DFT results

hexagonal Pt2Si / DFT (r2SCAN) / C_abs/V of a small sphere in water (400–700 nm): 12 μm²/μm³ / C_abs/V of a small sphere in water (700–1350 nm): 3.3 μm²/μm³